As measured, ZnSe (F-43m) has an electron affinity of 4.09 eV (approximate value). The (101̄0) facet of hexagonal ZnSe (3.5 Å film) was studied in DFT-PBE, where its electron affinity (EA) equals 3.55 eV.
The (010) surface of Zn4S3Se (Cm) (7.8 Å film) was studied in r²SCAN+rVV10, where its electron affinity (EA) equals 3.56 eV.
A sheet of MnTiI₆ (R3) (1 layer) was studied in DFT-PBE, where its electron affinity (EA) equals 5.15 eV.
Within hybrid DFT (HSE06), a sheet of GeSSe (P3m1) (2 layers) (remark: doubtful) is found to have an electron affinity (EA) of 5.83 eV.
Within hybrid DFT (HSE06), a sheet of Hf₂S₃Se (Cm) (1 layer) is found to have an electron affinity (EA) of 4.91 eV.
A sheet of W2Mo2Se3STe4 was studied in DFT (r2SCAN) (remark: doubtful), where its electron affinity (EA) equals 4.35 eV.
Within r²SCAN+D3(BJ), a sheet of MoSSe (P3̄m1) (3 layers) (remark: doubtful) is found to have an electron affinity (EA) of 4.44 eV.
Within DFT-PBE, the neutral V_Se defect (next to 1 Bi and 2 Sb) in a sheet of BiSbSeTe₂ (20-atom cell) (remark: doubtful) is found to have an electron affinity (EA) of 4.61 eV.